{"compound": "P-3m1 Cs2PtC2(10-10) on F-43m GaAs(110)", "method": "r2SCAN+rVV10", "W_sep [J m⁻²]": 0.28, "minimum interfacial distance [Å]": 3.69, "interface dipole potential step ΔV [eV]": -2.02}
{"compound": "CoSi(110) (FeSi type) with a Cu(001) overlayer", "method": "r2SCAN+rVV10", "W_sep [J m⁻²]": 3.18, "work of adhesion (capped at twice the metal surface energy) [J m⁻²]": 3.18, "contact angle θ [deg]": 55, "interfacial separation [Å]": 1.47}
{"compound": "Fm-3m ZrN(100) on Cmmm Nb5B6(010)", "method": "r2SCAN+rVV10", "W_sep [J m⁻²]": 5.57, "minimum interfacial distance [Å]": 2.21, "CPD [eV]": -1.93}
{"compound": "Pmn21 Cu2MgSiS4(010) on Pnma Ca2Si(001)", "method": "r2SCAN+rVV10", "W_sep [J m⁻²]": 1.05, "minimum interfacial distance [Å]": 2.18, "interface dipole potential step ΔV [eV]": 1.59}
{"compound": "Cmcm TiSi2(021) on Pnma YScO3(100)", "method": "r2SCAN+rVV10", "remark": "this method failed a lab check: work of separation", "W_sep [J m⁻²]": 1.38}
{"compound": "orthorhombic SrZnO2(100) on hexagonal Al4SiC4(10-10)", "method": "r2SCAN+rVV10", "W_sep [J m⁻²]": 1.86, "minimum interfacial distance [Å]": 1.73, "interface dipole potential step ΔV [eV]": -0.67}
{"compound": "orthorhombic Si2N2O(110) on orthorhombic ScAlN2(010) [wurtzite (10-10)]", "method": "r2SCAN+rVV10", "W_sep [J m⁻²]": 3.48, "minimum interfacial distance [Å]": 1.78, "interface dipole potential step ΔV [eV]": 2.83}
{"compound": "orthorhombic perovskite BaTiO3(010) on hexagonal In2Se3(10-10)", "method": "r2SCAN+rVV10", "W_sep [J m⁻²]": 0.67, "minimum interfacial distance [Å]": 2.10, "interface dipole potential step ΔV [eV]": -1.33}
{"compound": "I4/mcm TiSb2(101) on P6/mmm Li3N(10-10)", "method": "r2SCAN+rVV10", "remark": "this method failed a lab check: work of separation", "W_sep [J m⁻²]": 0.99}
{"compound": "tetragonal MoSi2(001) on o-Zr3N4(100)", "method": "r2SCAN+rVV10", "remark": "this method failed a lab check: work of separation", "W_sep [J m⁻²]": 2.73}
{"compound": "tetragonal MoO2(100) on orthorhombic LiC(101)", "method": "r2SCAN+rVV10", "remark": "this method failed a lab check: work of separation", "W_sep [J m⁻²]": 0.35}
{"compound": "P4/mbm Hf3Ge2(100) on P6/mmm HfB2(11-20)", "method": "r2SCAN+rVV10", "W_sep [J m⁻²]": 3.65, "minimum interfacial distance [Å]": 2.23, "CPD [eV]": -1.06}